Simulation summary

1. monoclinic Cu1 Mg1 O6 Se2 in C2/m: r²SCAN+U number of electrons in occupied 3d states per Cu atom 9.2, normalized first moment of the occupied Cu 3d projected density of states about the VBM -3.59 eV, number of electrons in occupied 4p states per Se atom 2.2, normalized first moment of the occupied Se 4p projected density of states about the VBM -4.86 eV, number of electrons in occupied 2p states per O atom 5.0, normalized first moment of the occupied O 2p projected density of states about the VBM -2.76 eV
2. monoclinic Pd2 Pt1 Te4 in C2/m: r²SCAN number of electrons in occupied 4d states per Pd atom 9.2, normalized first moment of the occupied Pd 4d projected density of states about E$_F$ -3.43 eV, number of electrons in occupied 5d states per Pt atom 8.9, normalized first moment of the occupied Pt 5d projected density of states about E$_F$ -3.81 eV, number of electrons in occupied 5s states per Te atom 1.9, normalized first moment of the occupied Te 5s projected density of states about E$_F$ -11.93 eV
3. orthorhombic Al8 Sr3 in Immm: r²SCAN number of electrons in occupied 3p states per Al atom 2.5, normalized first moment of the occupied Al 3p projected density of states about E$_F$ -2.44 eV
4. tetragonal Ca2 In1 Ir5 Si2 in P4/mbm: r²SCAN number of electrons in occupied 5d states per Ir atom 8.3, normalized first moment of the occupied Ir 5d projected density of states about E$_F$ -2.68 eV, number of electrons in occupied 5s states per In atom 1.2, normalized first moment of the occupied In 5s projected density of states about E$_F$ -6.47 eV, number of electrons in occupied 5p states per In atom 2.4, normalized first moment of the occupied In 5p projected density of states about E$_F$ -3.34 eV